First-principles data

hafnon (hafnium(IV) silicate), K_i diffusion, path: the lowest for long-range travel along one line, charge +1; r2SCAN meta-GGA (remark: not checked against measurements); migration barrier: 0.05 eV; migration volume (positive if pressure raises the barrier): 0.7 Å³; strain derivative of the migration barrier for biaxial strain in the (001) plane (tensile positive): -21 meV/%; minimum strain derivative of the migration barrier over orientations, uniaxial stress along [100] (tensile strain positive): -12 meV/%; max. dE_m/dε over orientations (uniaxial stress ∥ [100], tensile ε > 0): -8 meV/%